Computed values

Formula  Symmetry  Functional  Elastic Debye temperature [K]
Ta₃Mo₅  Fmmm, #69  PBEsol  362.8
AuAlS₂  R3̄m, #166  PBEsol  276.9